{"formula": "KBiHf₂O₆", "sg": "Amm2, orthorhombic", "case": "+1.5% biaxial strain in the (100) plane", "xc": "GGA-PBEsol", "a-axis length [Å]": 8.154, "lattice parameter b [Å]": 5.835, "lattice parameter c [Å]": 5.977, "mass density [g/cm3]": 8.186, "mean distance to the closest neighbouring atom [Å]": 2.130, "minimum first-shell distance around Hf [Å]": 2.007}
{"formula": "Li2HfWO6", "sg": "C2", "xc": "GGA-PBE", "a-axis length [Å]": 5.120, "lattice parameter b [Å]": 9.790, "lattice parameter c [Å]": 5.130, "mass density [g/cm3]": 6.220, "mean distance to the closest neighbouring atom [Å]": 1.979, "β (conventional cell) [°]": 101.4}